First-principles data

We ran PBEsol on a neutral missing Y atom (site 2 of 2) in orthorhombic Y2ScInN4 (Pmm2) (calculated in a cell of 32 atoms) (remark: doubtful: the moment doesn't fit the electron count, so bands are partly filled on this k-mesh) and found that its total spin magnetic moment of the cell is 1.458 μ_B and its max. atomic spin moment ms is 0.240 μ_B.

We ran r²SCAN+rVV10+SOC on a neutral missing Cu atom in orthorhombic Y2ScNiCu2Al3 (Amm2) (calculated in a cell of 36 atoms) and found that its N(E) within ~0.4 eV of EF is 0.676 states/eV per atom.

When the monoclinic MgY2F8 (001) surface (C2/m) (8.6 Å thick layer) is calculated with HISS, the calculated direct band gap is 9.524 eV.

We ran PET-OMat-S (machine-learned potential) on Mn5Fe5Ga2 (C2/m) and found that its Voigt–Reuss–Hill shear modulus is 86.30 GPa, its Hill-averaged Young's modulus is 216.6 GPa and its Poisson's ratio (Hill) is 0.255.

We ran PBEsol on neutral Ti on the Cr site in tetragonal TiCrN (P4/nmm) (calculated in a cell of 24 atoms) and found that its N(E) within ~0.4 eV of EF is 0.554 states/eV per atom.

When a neutral missing Se atom (site 1 of 2) in trigonal Zn8S5Se2Te (P3m1) (48 atoms per supercell, pure elements as reference) is calculated with HSE06 (remark: doubtful: it includes the strain energy of another functional's geometry), the defect formation enthalpy ΔHf is 3.64 eV.

We ran PET-OMat-S (machine-learned potential) on tetragonal Ga2SnTe (I-42d) and found that its Voigt–Reuss–Hill shear modulus is 19.22 GPa, its Hill-averaged Young's modulus is 48.82 GPa, its elastic stiffness c11 is 52.23 GPa, its elastic stiffness c12 is 28.20 GPa, its elastic stiffness c13 is 26.03 GPa and its elastic stiffness c33 is 53.80 GPa.

When Pb substituting for Si in thortveitite (Sc2Si2O7) (C2/m) (1 in 6) is calculated with r²SCAN, the ΔE_sub is 7.61 eV.

We ran WC on the tetragonal WPt8 (001) surface (I4/mmm) (3.9 Å thick layer) and found that its WF is 5.44 eV.

When Mg2Zn4Se4TeS (Cm) is calculated with HSE06, the calculated Eg is 2.50 eV.

When the hexagonal Ca2LaGa6 (10-10) surface (P6/mmm) (12.7 Å thick layer) is calculated with HSE06, the WF is 4.21 eV.

When a substitutional Pt impurity at the Ta site in rhombohedral tantalum disulfide (R-3m) (dopant: Pt, 12.5%) is calculated with optB88-vdW, the N(E) within ~0.4 eV of EF is 0.483 states/eV per atom.

When a neutral missing Ir atom in orthorhombic TiIrO4 (Pmn2_1) (48 atoms per supercell, pure elements as reference) is calculated with r²SCAN (remark: doubtful), the defect formation enthalpy ΔHf is 3.31 eV.

We ran PBEsol on BaMg2MnSe4 (Cmcm) (remark: doubtful: it relaxed to a cell whose proportions differ from the given one's by over 8%) and found that its max. atomic spin moment ms is 3.997 μ_B.

When a neutral Ti-on-Al antisite (8-fold site) in TiCo2Al3 (P4/mmm) (24-atom cell) is calculated with HSEsol, the N(E) within ~0.4 eV of EF is 0.372 states/eV per atom.

We ran PBEsol on BaSrSi4 (P2/m) and found that its calculated Eg is 0.00 eV.

We ran rVV10 on a sheet of Zr4S7Se (Cm) (1 layer) and found that its mh* (harmonic average over directions) is 0.258 m_0.

We ran r²SCAN+D3(BJ) on In2Al9GeAs2Sb10 (Cm) (far pair) and found that its energy of the pair relative to the two isolated defects is 0.147 eV.

We ran r²SCAN on the rhombohedral Ti3Nb2Al2 (0001) surface (R-3m) (13.3 Å thick layer) and found that its WF is 3.07 eV.

We ran LDA on tetragonal HfPt2Pb (P4/mmm) and found that its N(E) within ~0.4 eV of EF is 0.668 states/eV per atom.

When tetragonal Ba2Pb2Ta3NbO12 (I4mm) is calculated with r²SCAN, the enthalpy of formation is -2.71 eV atom⁻¹.

We ran AM05 on a (100)-cut slab of Sr4Sb2N (thickness t ≈ 10 Å (ordered-cell indices), As substitution at the outermost Sb sites) and found that its N(E) within ~0.2 eV of EF is 1.049 states/eV per atom.

When orthorhombic TaV3Pt4 (Fmm2) is calculated with SevenNet-0 (machine-learned potential), the enthalpy of formation is -0.62 eV atom⁻¹.

We ran r²SCAN+rVV10 on hexagonal Al5Si (P-62m) and found that its N(E) within ~0.2 eV of EF is 0.417 states/eV per atom.